Relaxed structures from a DFT study of Mg at the Σ27 (115)[1-10] symmetric tilt grain boundary in fcc Cu

They can include metastable forms and reference structures, such as a clean host or a free molecule. Learned potentials proposed many of the starting structures, and made any amorphous part.

A bicrystal and its third vector (Cu215Mg), relaxed in r2SCAN:
216
Lattice="7.5851 0 0 0 13.1378 0.0059 0 0.0113 25.0474" pbc="T T T"
Cu 2.515 7.591 0.286
Cu 5.044 7.591 0.286
Cu 7.572 7.59 0.288
Cu 1.251 2.962 0.717
Cu 3.779 2.962 0.718
Cu 6.308 2.961 0.717
Cu 1.251 5.527 1.016
Cu 3.78 5.527 1.016
Cu 6.308 5.526 1.016
Cu 2.514 10.692 0.962
Cu 5.044 10.692 0.962
Cu 7.572 10.692 0.964
Cu 1.251 12.777 1.393
Cu 3.779 12.778 1.391
Cu 6.307 12.777 1.393
Cu 1.252 8.705 2.069
Cu 3.78 8.705 2.068
Cu 6.308 8.705 2.069
Cu 2.514 1.589 2.28
Cu 5.044 1.589 2.28
Cu 7.572 1.589 2.282
Cu 2.515 4.096 2.637
Cu 5.044 4.096 2.637
Cu 7.572 4.095 2.637
Cu 2.516 6.678 3.033
Cu 5.045 6.678 3.033
Cu 7.573 6.676 3.033
Cu 1.252 10.965 3.092
Cu 3.78 10.964 3.086
Cu 6.308 10.965 3.092
Cu 1.251 0.125 3.816
Cu 3.78 0.125 3.81
Cu 6.309 0.125 3.816
Cu 1.251 2.538 4.232
Cu 3.78 2.54 4.228
Cu 6.309 2.538 4.232
Cu 2.519 9.148 4.211
Cu 5.042 9.148 4.211
Cu 7.573 9.145 4.208
Cu 1.252 4.976 4.616
Cu 3.78 4.98 4.613
Cu 6.309 4.976 4.616
Cu 2.522 11.612 5.158
Cu 5.039 11.612 5.158
Cu 7.573 11.611 5.163
Cu 1.254 7.339 5.269
Cu 3.781 7.341 5.273
Cu 6.308 7.339 5.269
Cu 2.522 0.892 5.811
Cu 5.039 0.892 5.811
Cu 7.573 0.889 5.82
Cu 2.521 3.284 6.236
Cu 5.041 3.284 6.236
Cu 7.574 3.282 6.238
Cu 1.255 9.863 6.286
Cu 3.781 9.872 6.305
Cu 6.307 9.863 6.287
Cu 2.519 5.669 6.686
Cu 5.044 5.669 6.686
Cu 7.574 5.668 6.684
Cu 1.266 12.346 7.229
Cu 6.296 12.346 7.229
Cu 3.781 12.352 7.259
Cu 2.518 8.09 7.363
Cu 5.045 8.09 7.363
Cu 7.574 8.082 7.356
Cu 1.267 1.602 7.862
Cu 3.782 1.571 7.887
Cu 6.296 1.602 7.862
Cu 1.254 4.025 8.246
Cu 6.31 4.025 8.246
Cu 3.782 4.008 8.252
Cu 7.574 10.53 8.37
Cu 2.51 10.576 8.399
Cu 5.054 10.576 8.399
Cu 1.256 6.43 8.688
Cu 3.782 6.43 8.689
Cu 6.309 6.43 8.688
Cu 1.256 8.698 9.462
Cu 3.783 8.715 9.461
Cu 6.309 8.698 9.462
Cu 2.566 12.995 9.544
Cu 4.997 12.995 9.544
Mg 7.574 13.007 9.565
Cu 2.509 2.454 9.858
Cu 5.056 2.454 9.858
Cu 7.575 2.523 9.871
Cu 2.519 4.953 10.197
Cu 5.046 4.953 10.197
Cu 7.576 4.98 10.203
Cu 1.268 10.883 10.587
Cu 3.783 10.932 10.564
Cu 6.297 10.883 10.588
Cu 1.261 6.862 11.143
Cu 3.783 6.858 11.135
Cu 6.306 6.862 11.143
Cu 3.783 1.114 11.537
Cu 1.268 1.164 11.597
Cu 6.298 1.165 11.597
Cu 2.526 8.911 11.623
Cu 5.041 8.911 11.623
Cu 7.576 8.91 11.622
Cu 3.783 3.62 11.777
Cu 1.255 3.652 11.795
Cu 6.311 3.653 11.795
Cu 2.51 12.207 12.243
Cu 5.056 12.207 12.243
Cu 7.576 12.197 12.274
Cu 2.524 5.552 12.835
Cu 5.042 5.552 12.835
Cu 7.576 5.563 12.84
Cu 1.256 10.209 13.232
Cu 3.783 10.222 13.224
Cu 6.311 10.209 13.232
Cu 2.522 2.528 13.532
Cu 5.045 2.528 13.532
Cu 7.576 2.524 13.53
Cu 1.256 7.622 13.564
Cu 3.783 7.621 13.563
Cu 6.309 7.622 13.564
Cu 3.784 0.419 13.927
Cu 1.256 0.418 13.95
Cu 6.311 0.418 13.951
Cu 1.255 4.491 14.643
Cu 3.783 4.493 14.649
Cu 6.311 4.491 14.643
Cu 2.519 11.591 14.8
Cu 5.047 11.591 14.8
Cu 7.576 11.585 14.81
Cu 2.52 9.088 15.16
Cu 5.045 9.088 15.161
Cu 7.575 9.085 15.163
Cu 2.518 6.516 15.587
Cu 5.047 6.516 15.587
Cu 7.575 6.514 15.586
Cu 1.254 2.216 15.655
Cu 3.782 2.214 15.653
Cu 6.31 2.217 15.655
Cu 3.783 13.047 16.35
Cu 1.255 13.046 16.357
Cu 6.311 13.046 16.357
Cu 2.518 4.031 16.77
Cu 5.046 4.031 16.77
Cu 7.574 4.032 16.768
Cu 1.256 10.64 16.765
Cu 3.783 10.643 16.764
Cu 6.309 10.64 16.765
Cu 1.254 8.214 17.153
Cu 3.782 8.215 17.153
Cu 6.31 8.214 17.153
Cu 2.518 1.547 17.721
Cu 5.046 1.547 17.721
Cu 7.574 1.547 17.721
Cu 1.253 5.851 17.803
Cu 3.781 5.852 17.803
Cu 6.31 5.851 17.803
Cu 2.518 12.279 18.359
Cu 5.046 12.279 18.359
Cu 7.575 12.278 18.36
Cu 1.253 3.305 18.828
Cu 3.781 3.305 18.829
Cu 6.31 3.305 18.828
Cu 2.518 9.899 18.783
Cu 5.045 9.899 18.783
Cu 7.574 9.898 18.782
Cu 2.516 7.515 19.223
Cu 5.045 7.515 19.223
Cu 7.573 7.514 19.223
Cu 1.253 0.804 19.806
Cu 3.781 0.805 19.806
Cu 6.309 0.804 19.806
Cu 2.516 5.092 19.878
Cu 5.045 5.092 19.878
Cu 7.573 5.092 19.879
Cu 1.253 11.587 20.43
Cu 3.781 11.588 20.43
Cu 6.309 11.587 20.43
Cu 1.252 9.153 20.794
Cu 3.78 9.153 20.795
Cu 6.309 9.153 20.794
Cu 2.516 2.601 20.896
Cu 5.045 2.601 20.896
Cu 7.573 2.6 20.896
Cu 1.252 6.738 21.222
Cu 3.78 6.738 21.221
Cu 6.309 6.738 21.221
Cu 2.516 0.154 22.047
Cu 5.045 0.154 22.047
Cu 7.573 0.153 22.047
Cu 1.251 4.446 21.962
Cu 3.78 4.446 21.962
Cu 6.308 4.446 21.962
Cu 2.516 10.702 22.397
Cu 5.044 10.702 22.397
Cu 7.573 10.702 22.398
Cu 2.515 8.202 22.744
Cu 5.044 8.202 22.744
Cu 7.572 8.202 22.744
Cu 1.251 2.197 23.034
Cu 3.779 2.197 23.034
Cu 6.308 2.197 23.034
Cu 1.251 6.272 23.655
Cu 3.779 6.272 23.655
Cu 6.307 6.272 23.655
Cu 1.251 12.099 24.04
Cu 3.779 12.099 24.039
Cu 6.308 12.099 24.04
Cu 2.515 4.198 24.1
Cu 5.043 4.198 24.1
Cu 7.572 4.198 24.101
Cu 1.251 9.557 24.312
Cu 3.779 9.557 24.312
Cu 6.308 9.557 24.312
Cu 2.515 1.017 24.771
Cu 5.043 1.017 24.771
Cu 7.572 1.017 24.772

A bicrystal and its third vector (Cu71Mg), relaxed in r2SCAN:
72
Lattice="2.5284 0 0 0 13.1378 0.0153 -0.0001 0.0291 25.1237" pbc="T T T"
Cu 2.527 7.614 0.255
Cu 1.262 2.972 0.71
Cu 2.526 10.668 0.945
Cu 1.262 5.552 1.013
Cu 1.262 12.76 1.377
Cu 1.262 8.679 2.065
Cu 2.526 1.582 2.263
Cu 2.526 4.099 2.627
Cu 2.526 6.672 3.054
Cu 1.262 10.946 3.065
Cu 1.262 0.11 3.792
Cu 1.262 2.53 4.21
Cu 2.526 9.136 4.206
Cu 1.262 4.974 4.613
Cu 2.526 11.585 5.125
Cu 1.262 7.343 5.293
Cu 2.526 0.873 5.788
Cu 2.526 3.277 6.211
Cu 1.262 9.854 6.299
Cu 2.526 5.663 6.685
Cu 1.262 12.307 7.198
Cu 2.526 8.085 7.395
Cu 1.262 1.592 7.829
Cu 1.262 4.007 8.226
Cu 2.526 10.518 8.43
Cu 1.262 6.414 8.692
Cu 1.262 8.655 9.525
Mg 2.526 12.969 9.596
Cu 2.526 2.478 9.859
Cu 2.526 4.941 10.175
Cu 1.262 10.797 10.694
Cu 1.262 6.791 11.179
Cu 1.262 1.217 11.665
Cu 2.526 8.816 11.717
Cu 1.262 3.665 11.79
Cu 2.526 12.232 12.306
Cu 2.526 5.522 12.895
Cu 1.262 10.21 13.267
Cu 2.526 2.625 13.594
Cu 1.262 7.583 13.649
Cu 1.262 0.479 13.997
Cu 1.262 4.565 14.758
Cu 2.526 11.62 14.83
Cu 2.526 9.113 15.208
Cu 1.262 2.264 15.709
Cu 2.526 6.565 15.697
Cu 1.262 13.084 16.392
Cu 1.262 10.682 16.802
Cu 2.526 4.059 16.865
Cu 1.262 8.264 17.221
Cu 2.526 1.583 17.769
Cu 1.262 5.891 17.883
Cu 2.526 12.32 18.401
Cu 2.526 9.944 18.83
Cu 1.262 3.326 18.912
Cu 2.526 7.558 19.287
Cu 1.262 0.846 19.856
Cu 2.526 5.123 19.947
Cu 1.262 11.632 20.474
Cu 1.262 9.197 20.843
Cu 2.526 2.63 20.978
Cu 1.262 6.776 21.279
Cu 1.262 4.486 22.032
Cu 2.526 0.198 22.099
Cu 2.526 10.75 22.441
Cu 2.526 8.247 22.79
Cu 1.262 2.239 23.116
Cu 1.262 6.32 23.713
Cu 1.262 12.143 24.093
Cu 2.526 4.25 24.174
Cu 1.262 9.608 24.347
Cu 2.526 1.055 24.849
